HSE06 hybrid DFT run on carbon, Li_C defect in a sheet, 2.08% Li-doped (remark: doubtful: the k-mesh, or the interpolation on it, may be too coarse) finished: electron affinity = 4.03 eV
PBE+D3(BJ) run on orthorhombic NbW₂MoS₈ (Pmm2) finished: near-Fermi-level density of states (DOS, window half-width ≈ 0.4 eV) = 0.228 states/eV per atom
PBE+D3 run on trigonal Al₂PAs (P3m1), Hg_Al defect (next to 3 As and 1 P), substituted fraction x = 1/18 finished: theoretical max. energy gap near EF = 1.493 eV, theoretical highest occupied to lowest unoccupied eigenvalue gap = 0.000 eV
DFT-LDA run on monoclinic Ge₇C (C2/m), neutral V_Ge defect (site 1 of 5), C-rich limit, 32-atom supercell (remark: doubtful: it includes the strain energy of another functional's geometry) finished: formation enthalpy = 2.45 eV